orthorhombic BeSi₂B₂ [No. 62]
functional: r²SCAN
modulus of rigidity: 145 GPa
Young's modulus of elasticity: 329 GPa

tetragonal SrPbTi₂O₆ [No. 107]
functional: r2SCAN+rVV10
modulus of rigidity: 76 GPa
Young's modulus of elasticity: 192 GPa

BaNb4O6 [P4/mmm]
functional: r²SCAN
modulus of rigidity: 121 GPa
Young's modulus of elasticity: 303 GPa

rhombohedral CoZn₃ [No. 146]
functional: r²SCAN
modulus of rigidity: 43 GPa
Young's modulus of elasticity: 115 GPa

trigonal Ni₂Ga₂Al [No. 164]
functional: r²SCAN
modulus of rigidity: 83 GPa
Young's modulus of elasticity: 209 GPa

tetragonal PdCdAs [No. 139]
functional: r²SCAN
modulus of rigidity: 26.3 GPa
Young's modulus of elasticity: 72.3 GPa

Hf2WTe2 [I4/mmm]
functional: r2SCAN+rVV10
modulus of rigidity: 33 GPa
Young's modulus of elasticity: 85 GPa

orthorhombic NbNi₂Zn [No. 59]
functional: r²SCAN
modulus of rigidity: 44 GPa
Young's modulus of elasticity: 123 GPa

triclinic RbSbTeSe [No. 1]
functional: r2SCAN+rVV10
modulus of rigidity: 6 GPa
Young's modulus of elasticity: 17 GPa

monoclinic BaIn₄Se₇ [No. 7]
functional: r²SCAN
modulus of rigidity: 10 GPa
Young's modulus of elasticity: 27 GPa

orthorhombic MgSe₂ [No. 58]
functional: r2SCAN+rVV10
modulus of rigidity: 28 GPa
Young's modulus of elasticity: 72 GPa

monoclinic CuMgInTe₃ [No. 8]
functional: r2SCAN+rVV10
modulus of rigidity: 18 GPa
Young's modulus of elasticity: 47 GPa

orthorhombic Nb₂Ge [No. 70]
functional: r²SCAN
modulus of rigidity: 97 GPa
Young's modulus of elasticity: 248 GPa

cubic CoNi₃H₈ [No. 221]
functional: PBEsol
modulus of rigidity: 40 GPa
Young's modulus of elasticity: 113 GPa

monoclinic Ca₂FeOsO₆ [No. 8]
functional: r2SCAN+U
modulus of rigidity: 78 GPa
Young's modulus of elasticity: 204 GPa

rhombohedral AlMoO₃ [No. 160]
functional: r2SCAN+U
modulus of rigidity: 88 GPa
Young's modulus of elasticity: 232 GPa

LiFe3AlSi3N8 [P-4]
functional: r²SCAN
modulus of rigidity: 95 GPa
Young's modulus of elasticity: 242 GPa

tetragonal Cu₂ZnO₄ [No. 88]
functional: r2SCAN+U
modulus of rigidity: 57 GPa

rhombohedral AlSn₂NbO₆ [No. 146]
functional: r²SCAN
modulus of rigidity: 24 GPa
Young's modulus of elasticity: 57 GPa

tetragonal BaAu₂Ge₂ [No. 139]
functional: r²SCAN
modulus of rigidity: 31 GPa
Young's modulus of elasticity: 81 GPa

monoclinic InSb₂Se₂S₂Cl [No. 12]
functional: r2SCAN+rVV10
modulus of rigidity: 20 GPa
Young's modulus of elasticity: 50 GPa

rhombohedral germanium arsenide (GeAs) [No. 160]
functional: r2SCAN+rVV10
modulus of rigidity: 26 GPa
Young's modulus of elasticity: 62 GPa

cubic ThNiZn₁₂ [No. 226]
functional: LDA
modulus of rigidity: 62 GPa
Young's modulus of elasticity: 159 GPa

hexagonal Y₃Al₅Si [No. 189]
functional: PBEsol
modulus of rigidity: 51 GPa
Young's modulus of elasticity: 124 GPa